We ran r²SCAN with HSE06 band edges on the NbRh3/Ge(110) interface (remark: this method failed its lab check) and found that its electron barrier is 0.59 eV and its hole barrier is 0.06 eV.